DFT results

compound  symmetry  theory  bulk modulus [GPa]
Tl2O  R-3m  r2SCAN+rVV10  29
LaPd2Al8  C2/m  DFT-r2SCAN  102
trigonal La2PI2  No. 164  r2SCAN+rVV10  28
orthorhombic VMoCoPt  No. 47  DFT-r2SCAN  240
rhombohedral MgAg2Zn9  No. 166  DFT-r2SCAN  91
monoclinic CuGaTeS  No. 9  DFT-r2SCAN  67
Mg4Au3Ge  P4/mmm  DFT-r2SCAN  81
hexagonal Sc4AlC2Bi  No. 187  DFT-r2SCAN  95
hexagonal Ti2Pd2GaAl  No. 187  DFT-r2SCAN  147
tetragonal NdAu2Si2  No. 139  DFT-r2SCAN  123
tetragonal Ti2TaRh  No. 123  DFT-r2SCAN  179
ScAuAl  P-62m  DFT-r2SCAN  116
Co3V(PO4)4  Pm  r2SCAN+U  67
NaFe2(HPO4)(PO4)  P-1  r2SCAN+U  38
TlInS2-III  -  DFT-r2SCAN  53
CaYAuSe3  P21/m  DFT-r2SCAN  52
InCr2F6  C2  r2SCAN+U  33
orthorhombic Sc3GeS2  No. 71  DFT-r2SCAN  94
monoclinic Na2Mn(NH2)4  No. 14  DFT-r2SCAN  20
tetragonal Sc4SbTe3  No. 139  r2SCAN+rVV10  70
monoclinic TaIrTe4  No. 8  r2SCAN+rVV10  39
tetragonal Sc5Mg4Al  No. 123  DFT-r2SCAN  56
monoclinic K2S2O7  No. 15  DFT-r2SCAN  27
SrCeV2O8  I-4m2  DFT-r2SCAN  113
monoclinic Zr4Ag  No. 12  DFT-r2SCAN  98
orthorhombic SrB2Se6  No. 36  r2SCAN+rVV10  28
tetragonal LaPd2ZnAl  No. 119  DFT-r2SCAN  99
orthorhombic Sc5Ir6Ga  No. 71  DFT-r2SCAN  189
cubic SrPt4Si12  No. 204  DFT-r2SCAN  135
tetragonal BaSr4Te5  No. 139  r2SCAN+rVV10  36
orthorhombic Pt5AgZn6  No. 65  DFT-r2SCAN  179
rhombohedral Pd3S8  No. 148  DFT-r2SCAN  76